Simulation summary

Within PBEsol, the (010) surface of SnGeTe2 in Cm (8.6 Å film) is found to have an ionization energy of 4.50 eV.
A 2D sheet of Ga2SeS was studied in r2SCAN, where its ionization energy equals 6.18 eV.
the Ga2PAs (11-20) surface in No. 156 (7.8 Å thin film) was studied in PBEsol, where its ionization energy equals 5.37 eV.
Within PBEsol, the Ga3PAsSb (11-20) surface in No. 156 (4.1 Å thin film) is found to have an ionization energy of 5.19 eV.
the SnSi3 (100) surface in No. 10 (film thickness: 22.8 Å, termination: H) was studied in SCAN, where its ionization energy equals 4.44 eV.
Within PBE, the LiSnSb (100) surface in No. 36 (8.5 Å thin film) is found to have an ionization energy of 4.22 eV.
the InGaAlP3 (010) surface in No. 8 (3.9 Å thin film) was studied in HSE06@PBE, where its ionization energy equals 6.17 eV.
Within PBE, the PbFCl-type SrFBr (100) surface (8.4 Å thin film) is found to have an ionization energy of 6.11 eV.
In the lab, AlN (P63mc) shows an ionisation energy of 9.5 eV (air-exposed epitaxial film, unchanged after sputter and anneal, synchrotron ARUPS). the layered hexagonal aluminium nitride (10-10) surface (8.6 Å thin film) was studied in PBEsol, where its ionization energy equals 4.85 eV.
Within r2SCAN+D4, a (100) thin film of In2NP (thickness: approx. 8 Å, indexing: ordered cell) is found to have an ionization energy of 5.47 eV.
the InGa2N3 (100) surface in No. 36 (9.9 Å thin film) was studied in HSE06@PBE, where its ionization energy equals 6.84 eV.
Within HSE06@PBE, a sheet of TlF-I in P4/nmm (2 layers) is found to have an ionization energy of 6.50 eV.